Formula & System & Method & Remark & ¹¹⁵In quadrupolar coupling constant C_Q [MHz] \\
\hline
amorphous InGaZnO4 (cooled at 270 K/ps) & In atom (bonded to 5 O at 2.07 to 2.31 Å), defect-free, quenched sample 8 & r²SCAN with semicore states & such values missed their lab check, which had only other elements; a learned potential made the glass & 202 \\